| Crystal | Symmetry | Functional | Result |
|---|---|---|---|
| trigonal TlCaCrCl6 | P-31c | r²SCAN+U+rVV10 | Cl 3p-band center vs. VBM (occupied states) -2.19 eV |
| cubic TiMn2Fe | F-43m | r²SCAN | magnetization M 0.50 μB per atom |
| Ta6Fe5Ru | Cmmm | r²SCAN | (ρλ)_max (worst transport axis) 13.6 ×10⁻¹⁶ Ω m²; charge-current spin polarization Pj 32 % |
| hexagonal Hf3Mo2Ga3 | P6_3/mcm | r²SCAN | real relative permittivity (n² − k²) at 633 nm 4.3; imaginary permittivity ε″ at 633 nm 25 |
| tetragonal Cs2PuBr2Cl4 | I4/mmm | r²SCAN+U | avg. Bader vol. (Cs) 39.8 Å^3; avg. Bader vol. (Pu) 18.1 Å^3; avg. Bader vol. (Br) 40.4 Å^3; avg. Bader vol. (Cl) 35.1 Å^3 |
| orthorhombic AgMnO2 | Cmcm | r²SCAN+U | energy above the convex hull 0.0 meV atom⁻¹; D_calc 6.41 g/cm3 |
| cubic Sr2AlVO6 | Fm-3m | r²SCAN | formation enthalpy -3.12 eV atom⁻¹ |
| monoclinic Ti4InSb | C2/m | r²SCAN | mean Bader effective charge QB of Ti 0.60 e; mean Bader effective charge QB of In -1.01 e; mean Bader effective charge QB of Sb -1.40 e |
| A-site-ordered perovskite LaCu3Cr4O12 | - | r²SCAN+U shifted to the HSE06 gap | refractive index in the long-wavelength limit 3.00; high-frequency dielectric constant 9.02; n at 589 nm 3.67; energy at which direct absorption first reaches 1 per micrometre 1.80 eV; calculated absorption onset energy minus bandgap 0.08 eV; energy at which direct absorption first reaches 10 per micrometre 1.82 eV |
| BaV2SbO8 | P-3 | r²SCAN+U | bulk elastic modulus 30 GPa |
| tetragonal Mg4Ir | I4/m | r²SCAN | Vzz(Mg) 1.80 ×10²¹ V/m²; asymmetry parameter of the electric field gradient at Mg 0.65; magnitude of e²qQ/h at the Mg site 8.67 MHz; frequency of the uppermost Mg NQR line 2.43 MHz |
| Y3AsS2 | Immm | r²SCAN | absorption cross section per unit volume of a small sphere in water from 400 to 700 nm 26 μm²/μm³; absorption cross section per unit volume of a small sphere in water from 700 to 1350 nm 19 μm²/μm³ |